First-principles data

1. orthorhombic BaP4Te2 (Pnma): r2SCAN and r2SCAN+rVV10 highest polar longitudinal frequency 486 cm-1
2. orthorhombic indium antimonate (Cmmm), calculated at 300 K: DFT-r2SCAN cubic forces at classical thermal displacements percent of harmonic 13, four phonon percent of heat carrying phonons scattering 7, tunnelling percent of conductivity 1
3. rhombohedral Ca2ZrSnO6 (R3): DFT-r2SCAN (remark: signs depend on the cell's orientation) second-harmonic coefficient (d33) -2.39 pm/V, second-harmonic coefficient (d22) 1.12 pm/V, second-harmonic coefficient (d11) -0.08 pm/V, second-harmonic coefficient (d31) -0.01 pm/V
4. LaH3 (Fm-3m), electrons: HSE06 + spin-orbit coupling Seebeck coefficient at 600 K (doping 1e+18 per cm³) -13 μV/K, Seebeck coefficient at 600 K (doping 1e+19 per cm³) -240 μV/K, Seebeck coefficient at 600 K (doping 1e+20 per cm³) -286 μV/K, Seebeck coefficient at 600 K (doping 1e+21 per cm³) -144 μV/K
5. tetragonal HfZrGe2O8 (I-4m2): DFT-r2SCAN rms displacement at 298 K (Hf, c) 0.053 Å, rms displacement at 298 K (Hf, perpendicular to c) 0.055 Å, rms displacement at 298 K (Zr, c) 0.053 Å, rms displacement at 298 K (Zr, perpendicular to c) 0.055 Å, rms displacement at 298 K (Ge, c) 0.046 Å, rms displacement at 298 K (Ge, perpendicular to c) 0.060 Å
6. CaGe(PO4)2 (C2/c), holes: HSE06 + spin-orbit coupling highest power factor over relaxation time (300 K) 8.3 ×10¹⁰ W/(m K² s), highest power factor over relaxation time (600 K) 21 ×10¹⁰ W/(m K² s), highest power factor over relaxation time (900 K) 28 ×10¹⁰ W/(m K² s)
7. cubic Cd3ZnSe4 (P-43m), CB electrons: r2SCAN + spin-orbit coupling Seebeck coefficient at 600 K (doping 1e+18 per cm³) -301 μV/K, Seebeck coefficient at 600 K (doping 1e+19 per cm³) -130 μV/K
8. hexagonal Ca3V2O3S4 (P63): DFT-r2SCAN energy above hull 28 meV/atom, cohesive energy 5.33 eV/atom, density 3.09 g/cm³